* ordered GaP0.25As0.5Sb0.25 (space group I-4): SevenNet-0 (machine-learned potential) volume 24.2 A^3/atom
* TlPbFCl2 (space group P2_1/m): rev-vdW-DF2 volume 27.8 A^3/atom
* Sr6SeTe5 (space group C2/m): DFT-r2SCAN volume 36.5 A^3/atom
* MgZn2O3 (space group Cc): DFT-r2SCAN volume 11.8 A^3/atom